First-principles data

compound  system  method  separation between the I and H atoms of the second reactant's reacting bond [Å]  MBO(I–H) for the reacting bond in the second reactant  Hirshfeld charge on I in the second reactant [e]
gas-phase oxidative addition Ru(PhEt) + HI → RuH(PhEt)I  PhEt: ethylbenzene  ωB97X-D3(BJ)  1.61  0.99  -0.06